Q: What does r2SCAN + transition-state theory with a kT/h prefactor give for a single O vacancy near where noncrystalline Al2O3 meets the (11-20) face of ZnO (0.5 Å into the amorphous Al2O3 from interface 1, total charge +2, reaction: H in the O vacancy + H on a nearby anion → the vacancy + H2) (remark: one path at one site in one model; not checked against measurements)?
A: The log10(k_forward [s⁻¹]), ZPE included, at 125 °C is 5.2 and the log10(k_forward [s⁻¹]), ZPE included, at 400 °C is 8.6.

Q: What does r2SCAN+rVV10 + transition-state theory with a kT/h prefactor give for an N dangling bond (back-bonded to two Si) near the nitrided SiO2/Si(001) interface (1.9 Å into the amorphous SiO2 from interface 2, total charge 0, reaction: N-H + H′2 → N-H′ + HH′) (remark: one path at one site in one model; the same calculation in HSE06 missed its lab check)?
A: The log10(k_forward [s⁻¹]), ZPE included, at 125 °C is -31.5, the log10(k_forward [s⁻¹]), ZPE included, at 400 °C is -13.1, the log10 of the ZPE-corrected reverse rate constant in s⁻¹ at 125 °C is -31.5 and the log10 of the ZPE-corrected reverse rate constant in s⁻¹ at 400 °C is -13.1.

Task: estimate the HISS + transition-state theory with a kT/h prefactor result for an O vacancy near the interface of amorphous HfO2 on amorphous InGaZnO4 (6.7 Å into the amorphous InGaZnO4 from interface 2, total charge 0, reaction: the O vacancy + H2 → 2 H on its cations) (remark: one path at one site in one model; may include a change elsewhere in the stack; the reactants have a lower arrangement; not checked against measurements).
Answer: log10(k_forward [s⁻¹]), ZPE included, at 125 °C 4.8 and log10(k_forward [s⁻¹]), ZPE included, at 400 °C 8.4

Task: estimate the r2SCAN + transition-state theory with a kT/h prefactor result for O-vacancy defect near the interface of an amorphous HfO2 film on amorphous InGa3Zn2O8 (0.7 Å into the amorphous InGa3Zn2O8 from interface 1, total charge +2, reaction: H in the O vacancy + H on a nearby anion → the vacancy + H2) (remark: one path at one site in one model; the H2 is bound to the site; the reactants have a lower arrangement; not checked against measurements).
Answer: log10(k_forward [s⁻¹]), ZPE included, at 125 °C 0.9 and log10(k_forward [s⁻¹]), ZPE included, at 400 °C 6.0